* Ti5Cu (space group Cmmm): PBEsol volume 16 Å³/atom
* ZrCuGe2 (space group P4/nmm): LDA volume 16 Å³/atom